α-quartz SiO2(0001) with 9.7 geminal silanols per nm², etch step (*O)2Si(OH)2 + HF(g) + H2O(g) → (*O)2SiF(OH) + H2O(g) + H2O(g) (HF replacing OH, with H2O as the proton's relay), 1.44 nm² cell; transition-state theory on ωB97M-V//r2SCAN+rVV10 (remark: r2SCAN+rVV10 missed its lab check on barriers; the products lie above the transition state); log10 of the rate constant of crossing the barrier in s⁻¹ (from the adsorbed state, 25 °C): -2.0; log10 of the rate constant of crossing the barrier in s⁻¹ (from the adsorbed state, 250 °C): 3.5; log10 of the rate constant of crossing the barrier in s⁻¹ (from the adsorbed state, 600 °C): 6.3
Si(001)-(2×1) with all other surface sites capped by H, reaction SiH3CH3(g) → SiH3* + CH3* (dissociative adsorption; SiH3 goes to the Ge atom and CH3 to the Si atom) at neighbouring atoms of two dimers in one row (bare Si and bare Ge), slab model with a 2.36 nm² lateral cell; transition-state theory on rev-vdW-DF2//r2SCAN+rVV10 (remark: r2SCAN+rVV10 missed its lab check on barriers); log10 of the rate constant of crossing the barrier in s⁻¹ (from the adsorbed state, 800 °C): 6.8; log10 of the rate constant of crossing the barrier in s⁻¹ (from the adsorbed state, 1000 °C): 7.6
Si(111), with one H on each top Si atom, etch step (*Si)GeBr3 → *SiBr + GeBr2(g) (GeBr2 leaving), 1.15 nm² cell; transition-state theory on HSE06-D3(BJ)//r2SCAN+rVV10 with a CCSD(T) cluster correction (remark: r2SCAN+rVV10 missed its lab check on barriers); log10 of the rate constant of crossing the barrier in s⁻¹ (25 °C): -8.0; log10 of the rate constant of crossing the barrier in s⁻¹ (250 °C): 1.0; log10 of the rate constant of crossing the barrier in s⁻¹ (600 °C): 5.7
β-Si3N4(0001) with 6.0 NH2 and 6.0 NH per nm², reaction N-H* + SiH2(NEt2)2 → N-SiH(NEt2)2* + H2 (first ligand exchange), 1.50 nm² cell; transition-state theory on HSE06-D3(BJ)//r2SCAN+rVV10 with a ωB97M-V cluster correction (remark: r2SCAN+rVV10 missed its lab check on barriers); log10 of the rate constant of crossing the barrier in s⁻¹ (from the adsorbed state, 100 °C): -6.8; log10 of the rate constant of crossing the barrier in s⁻¹ (from the adsorbed state, 200 °C): -2.8; log10 of the rate constant of crossing the barrier in s⁻¹ (from the adsorbed state, 300 °C): -0.2; log10 of the rate constant of crossing the barrier in s⁻¹ (from the adsorbed state, 400 °C): 1.6
W(110) with a terrace Cl coverage of 0.9 nm⁻², etch step *WOCl2 + *Cl → WOCl3(g) (the W is an adatom, and takes Cl from the terrace), periodic surface cell, 1.13 nm² in area; transition-state theory on r2SCAN+rVV10 (remark: not checked against measurements; a higher saddle may lie on the way; the products lie above the transition state); log10 of the rate constant of crossing the barrier in s⁻¹ (25 °C): -6.5; log10 of the rate constant of crossing the barrier in s⁻¹ (250 °C): 1.8; log10 of the rate constant of crossing the barrier in s⁻¹ (600 °C): 6.2
hydroxylated hexagonal La2O3(0001) surface with 10.0 OH/nm², reaction O-HfCl3* + H2O → O-HfCl2(OH)* + HCl (co-reactant's ligand exchange; following O-H* + HfCl4 → O-HfCl3* + HCl; the grafted Hf is bonded to one O and two OH of the surface), slab model with a 1.20 nm² lateral cell; transition-state theory on ωB97M-V//r2SCAN+rVV10 (remark: r2SCAN+rVV10 missed its lab check on barriers; a higher saddle may lie on the way; a lower path may exist; the barrier may be largely the molecule's release from another site); log10 of the rate constant of crossing the barrier in s⁻¹ (from the adsorbed state, 400 °C): -1.1
amorphous HfO2 with an unpassivated surface, etch step SOCl2(g) → Cl (on 1 Hf) + SOCl (on 1 Hf and 1 O) (SOCl2 breaking its S-Cl bond), periodic surface cell, 1.19 nm² in area; transition-state theory on ωB97M-V//r2SCAN+rVV10 (remark: not checked against measurements; one patch of a glass that a learned potential made); log10 of the rate constant of crossing the barrier in s⁻¹ (from the adsorbed state, 25 °C): 4.4; log10 of the rate constant of crossing the barrier in s⁻¹ (from the adsorbed state, 250 °C): 7.7; log10 of the rate constant of crossing the barrier in s⁻¹ (from the adsorbed state, 600 °C): 9.4
clean GaN(11-20), reaction Mg (adatom) + Ga (top layer) → Mg (top layer) + Ga (adatom) (an adatom's exchange into the top layer), 1.14 nm² cell; transition-state theory on RPBE//r2SCAN+rVV10 (remark: not checked against measurements); log10 of the rate constant of crossing the barrier in s⁻¹ (700 °C): 9.9; log10 of the rate constant of crossing the barrier in s⁻¹ (900 °C): 10.4; log10 of the rate constant of crossing the barrier in s⁻¹ (1100 °C): 10.8
hydroxylated α-Al2O3(0001) surface (15.3 bridging OH nm⁻²), reaction O-H* + O-SiH2Cl* → (O)2SiH2* + HCl (later ligand exchange; following O-H* + SiH2Cl2 → O-SiH2Cl* + HCl; the grafted Si is bonded to one O of the surface), slab model with a 1.37 nm² lateral cell; transition-state theory on RPBE//r2SCAN+rVV10 (remark: r2SCAN+rVV10 missed its lab check on barriers; the products lie above the transition state); log10 of the rate constant of crossing the barrier in s⁻¹ (100 °C): 4.2; log10 of the rate constant of crossing the barrier in s⁻¹ (200 °C): 5.9; log10 of the rate constant of crossing the barrier in s⁻¹ (300 °C): 7.0; log10 of the rate constant of crossing the barrier in s⁻¹ (400 °C): 7.8
clean Si0.75Ge0.25(001)-2×1, strained to the lattice of Si (−1.0%), reaction PH3(g) → PH2* + H* (dissociative adsorption; PH2 goes to the Si atom and H to the Ge atom) at the two atoms of one dimer (bare Si and bare Ge), 2.36 nm² cell; transition-state theory on RPBE//r2SCAN+rVV10 (remark: r2SCAN+rVV10 missed its lab check on barriers; one random arrangement of the alloy); log10 of the rate constant of crossing the barrier in s⁻¹ (from the adsorbed state, 800 °C): 8.9; log10 of the rate constant of crossing the barrier in s⁻¹ (from the adsorbed state, 1000 °C): 9.5
(2×1)-reconstructed Ge(100) surface with one OH/H pair on every dimer and all OH on the same side of the row, etch step (*Ge)2(*GeH)Ge(OH) + HCl(g) → (*Ge)2(*GeH)GeCl + H2O(g) (HCl replacing OH), at the Ge that starts bonded to O at 1.80, Ge at 2.44, Ge at 2.45 and Ge at 2.52 Å, whose 1.80 Å bond breaks, 1.28 nm² cell; transition-state theory on r2SCAN+rVV10 (remark: this method missed its lab check on barriers; a higher saddle may lie on the way; the saddle covers only a later part of the step); log10 of the rate constant of crossing the barrier in s⁻¹ (from the start of the path, 25 °C): 10.4; log10 of the rate constant of crossing the barrier in s⁻¹ (from the start of the path, 250 °C): 11.4; log10 of the rate constant of crossing the barrier in s⁻¹ (from the start of the path, 600 °C): 12.0